Calculated properties

A surface Ti atom (bonded to 5 N, and to N of the adsorbate; 0.1 Å below the adsorbate-free surface's top heavy atom) beside intact adsorbed HNMe2 on bare (100) face of TiN (coverage 0.86 per nm²) was studied in PBEsol ΔSCF on r2SCAN+rVV10 geometries (remark: its lab check passed, but had no case like this; its calibration, in a metal, may not carry over), where its Ti 2p3/2 XPS peak position on a Fermi-referenced binding-energy scale calibrated with one measured line equals 454.88 eV. A surface Ti atom (bonded to 7 Si, and to N of the adsorbate; 0.1 Å below the adsorbate-free surface's top heavy atom) beside intact adsorbed N2 on clean C54 TiSi2(001) surface (coverage 0.64 per nm²) was studied in PBEsol ΔSCF on r2SCAN+rVV10 geometries (remark: its lab check passed, but had no case like this; the thin slab distorts; the surface is metastable, as it has a lower form; its calibration, in a metal, may not carry over; a bond of the surface opens), where its Ti 2p3/2 XPS peak position on a Fermi-referenced binding-energy scale calibrated with one measured line equals 453.71 eV.